{"formula": "ReIrGa5Si", "sg": "C2/m", "case": "(110) surface", "xc": "r2SCAN", "work function [eV]": 4.38}
{"formula": "(001)-oriented zirconium silicon selenide surface", "sg": "P4/nmm", "xc": "r2SCAN", "work function [eV]": 4.85}
{"formula": "(411)-oriented Nb3S4 surface", "sg": "Pnnm", "xc": "r²SCAN+rVV10", "work function [eV]": 4.14}
{"formula": "(310)-oriented Ho3Ga5 surface", "sg": "Cmcm", "xc": "r2SCAN", "work function [eV]": 3.71}
{"formula": "(100)-oriented Co3IrSi2P2 surface", "sg": "P2_1", "case": "spin-restricted", "xc": "r2SCAN", "work function [eV]": 4.90}
{"formula": "(001)-oriented LaRh2B2 surface", "sg": "I4/mmm", "case": "alt. termination", "xc": "PBEsol", "work function [eV]": 1.36}
{"formula": "(10-16)-oriented dimolybdenum nitride surface", "sg": "P6_3/mmc", "xc": "r2SCAN", "work function [eV]": 4.25, "experimental value": "Mo2N (phase not stated): work function = 5.33 eV"}
{"formula": "(110)-oriented Fe6Al2C surface", "sg": "Fm-3m", "xc": "r2SCAN", "work function [eV]": 4.21}
{"formula": "(112)-oriented Sc4Ru2ZnGa surface", "sg": "P4/mmm", "xc": "r2SCAN", "work function [eV]": 3.81}
{"formula": "(401)-oriented V7Te10 surface", "sg": "C2/m", "xc": "r²SCAN+rVV10", "work function [eV]": 4.91}
{"formula": "(010)-oriented Zr2S surface", "sg": "Pnnm", "xc": "r²SCAN+rVV10", "work function [eV]": 3.62}
{"formula": "(001)-oriented NbCuAg surface", "sg": "Cmme", "xc": "r2SCAN", "work function [eV]": 4.21}
{"formula": "HfSi", "sg": "Cmcm", "case": "(001) surface", "xc": "PBEsol", "work function [eV]": 3.75}
{"formula": "TiV4MnRu2", "sg": "P4/mmm", "case": "(112) surface", "xc": "r2SCAN", "work function [eV]": 4.18}
{"formula": "W2RuN", "sg": "P63/mmc", "case": "(10-10) surface", "xc": "r2SCAN", "work function [eV]": 4.72}
{"formula": "(11-21)-oriented HfCo3B2 surface", "sg": "P6/mmm", "case": "spin-restricted", "xc": "r2SCAN", "work function [eV]": 4.75}
{"formula": "(20-21)-oriented PdCuSb2 surface", "sg": "P-3m1", "xc": "r2SCAN", "work function [eV]": 4.61}
{"formula": "(131)-oriented Zr2MoC3 surface", "sg": "C2/m", "xc": "r2SCAN", "work function [eV]": 3.41}
{"formula": "(101)-oriented Ir4Zn surface", "sg": "I4/m", "xc": "r2SCAN", "work function [eV]": 4.96}
{"formula": "(10-10)-oriented Ho2Rh12As7 surface", "sg": "P-3", "xc": "r2SCAN", "work function [eV]": 4.72}
{"formula": "(215)-oriented Ti2Mo2Ru surface", "sg": "I4/mmm", "xc": "r2SCAN", "work function [eV]": 3.83}
{"formula": "(210)-oriented zirconium diphosphide surface", "sg": "Pnma", "xc": "r2SCAN", "work function [eV]": 4.11}
{"formula": "(112)-oriented TiCoSi surface", "sg": "Pnma", "xc": "r2SCAN", "work function [eV]": 4.38}
{"formula": "(101)-oriented TaRhPt surface", "sg": "Pnma", "xc": "r2SCAN", "work function [eV]": 4.29}